DFT results

Formula, Symmetry, Functional, Result
Ni2MgCa2, No. 71, DFT (PBEsol), volume 20.3 Å³ per atom
SrBa3SeTe3, No. 38, DFT (PBEsol), bulk modulus K 35 GPa